Calculated properties

α-cristobalite SiO2(101) with a single-silanol density of 4.9 nm⁻², band of the S-H stretch of weakly hydrogen-bonded SH bonded to Mo (one mode per cell) at the reacting site after the step O-MoOCl3* + H2S → O-MoOCl2(SH)* + HCl (earlier: MoOCl4 binds at O-H and loses Cl as HCl), 1.6 nm² per periodic cell / PBEsol (remark: not checked against measurements; the product may have lower forms; rough, from few k-points) / sum of the two in-plane components of the infrared intensity per cell: 17 km/mol